Calculated properties

crystal & case & theory & remark & O 1s binding energy shift without final-state effects, relative to the O average in the defect-free film [eV] & initial-state contribution to the O 1s binding energy shift, referenced to the same atom with no defect present [eV] \\
\hline
amorphous 2:3:1 indium-gallium-zinc oxide & O atom (of a hydroxyl; neighbours Ga at 1.85 Å (which has 4 O), Zn at 2.11 Å (5 O); H at 0.980 Å; 0.98 Å from the defect) at interstitial H (charge -1; as a hydroxyl; nearest metals Ga at 2.3 Å, Zn at 2.5 Å, Zn at 2.8 Å, Ga at 2.9 Å and In at 2.9 Å) & r²SCAN & not checked against measurements; a learned potential made the glass; it may ionize in a larger cell; metals trap two of the electrons, and in HSE06 such forms are almost never as stable as charge +1; without the cell's charged background, about 0.2 eV higher per unit of positive charge; with the core hole its sign may differ & 0.54 & 0.29 \\